{"formula": "amorphous InGaZnO4 of low density (4.75 g/cm³)", "case": "O atom (bonded to 1 In, 1 Ga and 1 Zn; 3.79 Å from the defect) at an O vacancy (charge 0; the missing O was bonded to 2 In, 1 Ga and 1 Zn; nearest metals Ga at 2.0 Å, Zn at 2.5 Å, In at 2.6 Å, In at 2.9 Å and Zn at 3.3 Å)", "xc": "r²SCAN", "remark": "not checked against measurements; a learned potential made the glass; with the core hole its sign may differ", "initial-state chemical shift of the O 1s binding energy from its mean in the defect-free film [eV]": -0.33, "initial-state chemical shift of the O 1s XPS binding energy from the same atom's defect-free value [eV]": 0.08}